{"formula": "TiAlCaN3(010)", "sg": "Cc, No. 9", "xc": "DFT (r2SCAN)", "γ_surf [J m⁻²]": 1.66}